Within ωB97M-V//ωB97X-D3(BJ), the gas-phase dissociative ionization e⁻ + SeH(NEt2) → SeH + NEt2⁺ (rearranged) + 2 e⁻ (remark: not checked against measurements) is found to have a minimum energy thermochemically required for the reaction at 0 K of 7.04 eV.

Within optB88-vdW on rev-vdW-DF2 geometries, an ordered monolayer of the carboxylic acid C12H22O2 (R-COOH → RCOO* + ½ H2, R = undec-10-enyl) on (111) face of bare platinum (molecules packed at 3.75 per nm², 1 to a cell) (remark: not checked against measurements; noisy by about 0.05 eV) is found to have a substrate workfunction (WF) before SAM deposition of 6.00 eV.

Within r2SCAN on PBEsol geometries, randomly placed Pt atoms on Ni sites in NiAl (Pm-3m) (25.0 per 100 lattice sites, or 50% of the Ni sites) is found to have a N(E_F) of 0.34 states/(eV atom).

Al on C's site in 4H-SiC (P63mc) (on the quasi-cubic site of C, net spin 1 μB at charge +2 and 2 μB at charge +1, in a metastable form at charge +1) was studied in HISS (remark: the same atoms are lower as another defect; the spin is unsure; this method missed its lab check), where its E(2+/1+) - E_VBM equals 1.25 eV and its E_CBM - E(2+/1+) equals 2.43 eV.